Simulation summary

## Mo₂NiRu [Pmm2, #25]
DFT-r2SCAN results
density of states within about 0.2 eV of the Fermi level: 0.970 states/eV per atom
mean Fermi velocity: 3.609 10⁵ m/s
Drude plasma energy (mean over directions): 5.596 eV
resistivity times mean free path, ρλ (mean over directions): 6.962 10⁻¹⁶ Ω m²

## GeVZr [P4/nmm, #129]
DFT-r2SCAN results
density of states within about 0.2 eV of the Fermi level: 0.431 states/eV per atom

## Au₃Cu₅ [Cmmm, #65]
DFT-PBEsol results
density of states within about 0.2 eV of the Fermi level: 0.293 states/eV per atom

## L12 Pt₃Sn [Pm-3m, #221], +0.5% equibiaxial strain in (111)
DFT-HSE06 results
density of states within about 0.2 eV of the Fermi level: 0.232 states/eV per atom
mean Fermi velocity: 3.578 10⁵ m/s
energy relative to the unstrained cell: 0.779 meV/atom
mean in-plane stress, positive in tension: 1.557 GPa

## CoO₂Sn [P6₃/mmc, #194]
DFT (LDA) results
density of states within about 0.2 eV of the Fermi level: 0.243 states/eV per atom

## TiMoGe [Pmmn]
DFT-r2SCAN results
density of states within about 0.2 eV of the Fermi level: 0.575 states/eV per atom

## NO₃Sc₄ [Pm-3m, #221]
HSE12s+SOC results
density of states within about 0.2 eV of the Fermi level: 0.251 states/eV per atom

## CoNiPt₂Si₂ [R3m, #160], +1.5% equibiaxial strain in (0001)
optB88-vdW results
density of states within about 0.2 eV of the Fermi level: 0.369 states/eV per atom
energy relative to the unstrained cell: 4.096 meV/atom
mean in-plane stress, positive in tension: 2.935 GPa

## BaIn₂ [Imma, #74], +1.5% equibiaxial strain in (001)
DFT-HSE06 results
density of states within about 0.2 eV of the Fermi level: 0.157 states/eV per atom
energy relative to the unstrained cell: 2.915 meV/atom
mean in-plane stress, positive in tension: 0.913 GPa

## HfS₂Sn [R-3m, #166]
DFT (LDA) results
density of states within about 0.2 eV of the Fermi level: 0.422 states/eV per atom
mean Fermi velocity: 7.173 10⁵ m/s

## Hf₂S [P6₃/mmc, #194], uniaxially strained by +2.4% along [11-20], zero transverse strain
DFT-PBEsol results
density of states within about 0.2 eV of the Fermi level: 0.433 states/eV per atom
energy relative to the unstrained cell: 6.671 meV/atom
uniaxial stress, positive in tension: 4.727 GPa

## SrCaN4 [C2], +2% uniaxial strain along [010], other dimensions held
TASK results
density of states within about 0.2 eV of the Fermi level: 0.446 states/eV per atom

## Sb₃Se₂ [R-3m, #166], -2.4% equibiaxial strain in (0001)
r²SCAN+SOC results
density of states within about 0.2 eV of the Fermi level: 0.562 states/eV per atom
mean in-plane stress, positive in tension: -1.631 GPa

## ordered ZnGa₀.₅Al₀.₅ [C2/m, #12], P = 8 GPa
DFT-PBEsol results
density of states within about 0.2 eV of the Fermi level: 0.286 states/eV per atom
mean Fermi velocity: 13.80 10⁵ m/s

## ε-InNi [P6/mmm, #191]
HSEsol results
density of states within about 0.2 eV of the Fermi level: 0.339 states/eV per atom

## CSiTa₂ [Immm, #71]
DFT (LDA) results
density of states within about 0.2 eV of the Fermi level: 0.292 states/eV per atom
mean Fermi velocity: 5.146 10⁵ m/s

## AsHf₄N₂Sn [P-6m2, #187], constrained to the Hf₄AuSnN₂ lattice
DFT (LDA) results
density of states within about 0.2 eV of the Fermi level: 0.404 states/eV per atom

## GaNSc₃ [Pm-3m, #221]
HSEsol results
density of states within about 0.2 eV of the Fermi level: 0.358 states/eV per atom

## tetragonal IrV
TASK results
density of states within about 0.2 eV of the Fermi level: 1.015 states/eV per atom
mean Fermi velocity: 4.648 10⁵ m/s

## MgSnV [P4/nmm, #129], P = 4 GPa
DFT (LDA) results
density of states within about 0.2 eV of the Fermi level: 0.565 states/eV per atom

## TiCoCuIn [F-43m]
DFT-HSE06 results
density of states within about 0.2 eV of the Fermi level: 0.736 states/eV per atom
mean Fermi velocity: 3.255 10⁵ m/s

## LuCoBN [P4/nmm]
r²SCAN+rVV10 results
density of states within about 0.2 eV of the Fermi level: 0.226 states/eV per atom

## C₂PtSc [P4/nmm, #129]
optB88-vdW results
density of states within about 0.2 eV of the Fermi level: 0.313 states/eV per atom

## Si₆W₂Zr [C222, #21]
WC results
remark: doubtful: the average over energy may be far from the value at the Fermi level itself, and can even change the other way
density of states within about 0.2 eV of the Fermi level: 0.280 states/eV per atom